Calculated properties

monolayer MoSe2 on a polar monolayer of CuBiP2Se6, 2×2 on 1×1 cells, the polar layer strained to fit, the polar layer's dipole towards MoSe2, which lies on its side with the Cu by optB86b-vdW (remark: not checked against measurements) → interlayer binding energy 21.18 meV/Å², interlayer spacing between the facing atomic planes 3.300 Å, electrostatic potential step (vacuum above minus below) 0.305 V
3-layer WS<sub>2</sub> nanosheet with AbA BaB AbA interlayer registry, site order: bottom to top, uppercase = anion by LDA (remark: not checked against measurements; the LDA lacks long-range dispersion) → interlayer binding energy (per interface) 12.70 meV/Å²